Computed values

EV93 run on Ba4RhAsBrCl in #10 finished: me* = 0.54 m0
PET-OMAD-S (machine-learned potential) run on Cs2SnHgCl6 in #148, constrained to the Cs2SnHgBr6 lattice finished: wavenumber of the lowest-lying optical phonon at the Brillouin zone centre (negative if imaginary) = -33.49 cm⁻¹
hybrid DFT (HSE06) run on BaSr2Ga in #99 finished: calculated Eg = 0.00 eV
DFT (r2SCAN) run on Zr2VFe3 in #166, at p = 12 GPa (remark: doubtful) finished: cell length a = 4.964 Å, cell parameter along the c axis = 11.92 Å, ρ_calc = 7.854 g/cm3, average distance from each atom to its closest neighbor = 2.590 Å, minimum first-shell coordination distance d_min of Fe = 2.449 Å, longest Fe bond length in the first coordination shell = 2.891 Å
TASK run on In5AlAs6 in #156 finished: calculated Eg^dir = 0.988 eV
PET-OMAD-S (machine-learned potential) run on CdIn2GeAs4 in #121 finished: C44 = 35.11 GPa, Poisson's ratio (Voigt–Reuss–Hill average) = 0.298, longitudinal wave velocity of the polycrystalline aggregate = 4.056 km/s, polycrystalline shear wave velocity = 2.175 km/s, Debye characteristic temperature from elastic data = 242.1 K
PBEsol+D3(BJ) run on InGa3As2Bi2 in Amm2 finished: density of states N(E) averaged over approximately EF ± 0.2 eV = 0.073 states/eV per atom
PET-MAD-S 1.6 (machine-learned potential) run on La6SbAs2Te3 in #12 finished: ΔHf = -1.81 eV/atom